When FeRh2 in Cmmm is calculated with r2SCAN, the states at the Fermi level per eV per atom of its element (Fe 3d) is 0.55 and the states at the Fermi level per eV per atom of its element (Rh 4d) is 0.95.
We ran r2SCAN on Cu5In2Mn in P4/mmm and found that its states at the Fermi level per eV per atom of its element (Mn 3d) is 0.40, its states at the Fermi level per eV per atom of its element (Cu 3d) is 0.070, its states at the Fermi level per eV per atom of its element (In 5s) is 0.050 and its states at the Fermi level per eV per atom of its element (In 5p) is 0.35.
We ran r2SCAN on InNiSr in C2/m and found that its states at the Fermi level per eV per atom of its element (Sr 4d) is 0.30, its states at the Fermi level per eV per atom of its element (Ni 3d) is 0.63, its states at the Fermi level per eV per atom of its element (In 5s) is 0.037 and its states at the Fermi level per eV per atom of its element (In 5p) is 0.49.
We ran r2SCAN on SrCa2AlO in P4/mmm and found that its states at the Fermi level per eV per atom of its element (Sr 4d) is 0.69, its states at the Fermi level per eV per atom of its element (Ca 3d) is 0.28, its states at the Fermi level per eV per atom of its element (Al 3p) is 1.21 and its states at the Fermi level per eV per atom of its element (O 2p) is 0.008.
We ran r2SCAN on AgDySn in P63mc and found that its states at the Fermi level per eV per atom of its element (Dy 5d) is 0.23, its states at the Fermi level per eV per atom of its element (Ag 4d) is 0.025, its states at the Fermi level per eV per atom of its element (Sn 5s) is 0.003 and its states at the Fermi level per eV per atom of its element (Sn 5p) is 0.075.
When Ag2Ge2Sm in I4/mmm is calculated with r2SCAN, the states at the Fermi level per eV per atom of its element (Sm 5d) is 0.39, the states at the Fermi level per eV per atom of its element (Ag 4d) is 0.042, the states at the Fermi level per eV per atom of its element (Ge 4s) is 0.020 and the states at the Fermi level per eV per atom of its element (Ge 4p) is 0.20.
We ran r2SCAN on BaGaSn2 in P21/m and found that its states at the Fermi level per eV per atom of its element (Ba 5d) is 0.19, its states at the Fermi level per eV per atom of its element (Ga 4s) is 0.055, its states at the Fermi level per eV per atom of its element (Ga 4p) is 0.20, its states at the Fermi level per eV per atom of its element (Sn 5s) is 0.045 and its states at the Fermi level per eV per atom of its element (Sn 5p) is 0.20.
When InIr2Mg2Sc5 in P4/mbm is calculated with r2SCAN, the states at the Fermi level per eV per atom of its element (Sc 3d) is 0.96, the states at the Fermi level per eV per atom of its element (Ir 5d) is 0.18, the states at the Fermi level per eV per atom of its element (In 5s) is 0.018 and the states at the Fermi level per eV per atom of its element (In 5p) is 0.54.